Calculated properties

Mg6InSn5 in Immm, 119Sn Mössbauer spectrum by DFT-r2SCAN -> ⟨δ⟩ relative to CaSnO3 or SnO2 2.44 mm/s
La2NiRhSn4 in Amm2, 119Sn Mössbauer spectrum by DFT-r2SCAN -> ⟨δ⟩ relative to CaSnO3 or SnO2 1.79 mm/s
Ni2Sc3Sn4 in C2/m, 119Sn Mössbauer spectrum by DFT-r2SCAN -> ⟨δ⟩ relative to CaSnO3 or SnO2 1.83 mm/s
Pd5Sn7 in I4mm, 119Sn Mössbauer spectrum by DFT-r2SCAN -> ⟨δ⟩ relative to CaSnO3 or SnO2 2.14 mm/s
Au3La2Sn6 in Cmcm, 119Sn Mössbauer spectrum by DFT-r2SCAN -> ⟨δ⟩ relative to CaSnO3 or SnO2 2.08 mm/s
FeSn3(PO4)6 in R3, 119Sn Mössbauer spectrum by DFT-r2SCAN -> ⟨δ⟩ relative to CaSnO3 or SnO2 -0.36 mm/s
Y2Ni3AuSn4 in P-4m2, 119Sn Mössbauer spectrum by DFT-r2SCAN -> ⟨δ⟩ relative to CaSnO3 or SnO2 1.62 mm/s
La2Pd3Sn4Zn in P-4m2, 119Sn Mössbauer spectrum by DFT-r2SCAN -> ⟨δ⟩ relative to CaSnO3 or SnO2 1.75 mm/s
I8K2Sn3 in C2/m, 119Sn Mössbauer spectrum by r²SCAN+rVV10 -> ⟨δ⟩ relative to CaSnO3 or SnO2 4.05 mm/s
AgSn5 in Cmmm, 119Sn Mössbauer spectrum by DFT-r2SCAN -> ⟨δ⟩ relative to CaSnO3 or SnO2 2.84 mm/s
AgRh4Sn3Sr2 in P-4m2, 119Sn Mössbauer spectrum by DFT-r2SCAN -> ⟨δ⟩ relative to CaSnO3 or SnO2 1.75 mm/s
Ir4MgSn3Y2 in P-4m2, 119Sn Mössbauer spectrum by DFT-r2SCAN -> ⟨δ⟩ relative to CaSnO3 or SnO2 1.45 mm/s
Sn2SrTe3 in Pmc2_1, 119Sn Mössbauer spectrum by r²SCAN+rVV10 -> ⟨δ⟩ relative to CaSnO3 or SnO2 3.41 mm/s
Mg4Pd2Sn3 in C2/m, 119Sn Mössbauer spectrum by DFT-r2SCAN -> ⟨δ⟩ relative to CaSnO3 or SnO2 2.02 mm/s
Ca7Pd4Sn13 in P4/m, 119Sn Mössbauer spectrum by DFT-r2SCAN -> ⟨δ⟩ relative to CaSnO3 or SnO2 2.07 mm/s
In2Sn5 in Immm, 119Sn Mössbauer spectrum by DFT-r2SCAN -> ⟨δ⟩ relative to CaSnO3 or SnO2 2.78 mm/s
BaAlSn3 in Cmcm, 119Sn Mössbauer spectrum by DFT-r2SCAN -> ⟨δ⟩ relative to CaSnO3 or SnO2 2.29 mm/s
Pd15SbSn4 in P4/mmm, 119Sn Mössbauer spectrum by DFT-r2SCAN -> ⟨δ⟩ relative to CaSnO3 or SnO2 1.70 mm/s
GaSn4 in C2/m, 119Sn Mössbauer spectrum by DFT-r2SCAN -> ⟨δ⟩ relative to CaSnO3 or SnO2 2.76 mm/s
AuPtSn2 in Pmmn, 119Sn Mössbauer spectrum by DFT-r2SCAN -> ⟨δ⟩ relative to CaSnO3 or SnO2 2.07 mm/s
La3PtSn3 in C2/m, 119Sn Mössbauer spectrum by DFT-r2SCAN -> ⟨δ⟩ relative to CaSnO3 or SnO2 1.91 mm/s
GeSn5Te7 in C2/m, 119Sn Mössbauer spectrum by r²SCAN+rVV10 -> ⟨δ⟩ relative to CaSnO3 or SnO2 3.09 mm/s
Cu2Sn4Y3 in C2/m, 119Sn Mössbauer spectrum by DFT-r2SCAN -> ⟨δ⟩ relative to CaSnO3 or SnO2 1.85 mm/s
P2Se6Sn3 in P-3, 119Sn Mössbauer spectrum by r²SCAN+rVV10 -> ⟨δ⟩ relative to CaSnO3 or SnO2 3.86 mm/s